formula; symmetry; expt.; theory; formation energy from the elements [eV/atom]
ordered Hg0.8Cd0.2Te0.2Se0.8; I-4m2; -; HSE06; -0.39
Lu2MnTiO6; P21/c; -; r2SCAN+U; -3.38
SrBiFeTiO6; R3; -; r2SCAN; -2.44
ScAsTe; P4/nmm; -; r2SCAN; -1.08
Ca3Pd2Ga2; Pbcm; -; r2SCAN; -0.75
SrGaAsO; P63mc; -; r2SCAN; -1.80
TiTa2C3; Immm; -; r2SCAN; -0.85
Cu2Te; C2/m; Cu2Te (hexagonal, P6/mmm): formation enthalpy -41.8 kJ/mol (298 K); r2SCAN+rVV10; -0.05
Ca3MoO6; R-3; -; r2SCAN; -2.94
CuCdAlTe3; Cc; -; HSE06; -0.53
ZnGa2GeN4; Pmn21; -; HSE06; -0.41
bct Sn; I4/mmm; formation enthalpy -0.0217 eV/atom (II); r2SCAN; 0.24